Calculated properties

Calculations on the ordered GaP0.5Sb0.5(11-20) surface (#160) (slab thickness = 8.3 Å) with vdW-DF (remark: doubtful: it includes the strain energy of another functional's geometry) yield a surface energy per unit area of 0.45 J/m². Calculations on a sheet of W4SeS7 (R3m) (1 layer) with HSE06@PBE yield a theoretical minimum vertical band gap of 2.357 eV. With PBEsol, we obtain for a neutral Mn-on-Au antisite in AuMn (Pm-3m) (32-atom cell) a density of states within about 0.4 eV of the Fermi energy of 0.684 states/eV per atom, a spin polarization around the Fermi energy of -10.91 %, a total spin moment per cell of 3.863 μ_B and a maximum local spin moment of 3.766 μ_B. With LDA, we obtain for RbGaF4 (rubidium gallium fluoride) (#119) a cell volume per atom of 15.9 A^3/atom. Calculations on Pt2NiPdSi4 (Pm) with PET-OMat-S (machine-learned potential) yield a compression modulus of 162 GPa. Calculations on an atomically thin sheet of TlH (thallium hydride) with revPBE yield an ionisation energy of 4.11 eV. Calculations on a neutral vacant niobium site (site 3 of 4) in Hf3Nb5N8 (hafnium niobium nitride) (#25) (32-atom simulation cell) with PBE yield a density of states within about 0.4 eV of the Fermi energy of 0.292 states/eV per atom. With PBE, we obtain for the alpha-PbO2-type O2Sn(100) surface (slab thickness = 4.8 Å) an ionisation energy of 7.86 eV. Measurements on O2Sn (P42/mnm) find an ionisation energy of 7.9 eV. Calculations on a tin atom occupying a magnesium lattice site (16-fold site) in Mg-Sc-Al compound Mg16ScAl12 (#217) (sublattice concentration 1/16) with SCAN yield a density of states within about 0.4 eV of the Fermi energy of 0.386 states/eV per atom. With PBE, we obtain for a nitrogen atom occupying a carbon lattice site (next to 1 V) in InVC2 (indium vanadium carbide) (#156) (N doping level: 25%) a density of states within about 0.4 eV of the Fermi energy of 0.473 states/eV per atom, a spin polarization around the Fermi energy of 39.09 %, a total spin moment per cell of 1.03 μ_B and a maximum local spin moment of 0.664 μ_B. With r²SCAN+D3(BJ), we obtain for a sheet of In2TeSe (Cm) (2 layers) a nearest-neighbor distance averaged over all atoms of 2.700 Å, a geometric thickness (center to center of the outermost atoms) of 14.48 Å and a mean layer spacing of 8.769 Å. With HSE06, we obtain for an atomically thin sheet of orthorhombic SSn (#62) (1 layer thick) a theoretical minimum vertical band gap of 2.251 eV. As measured, bulk SSn (orthorhombic, Pnma) has a smallest direct gap of 1.3 eV.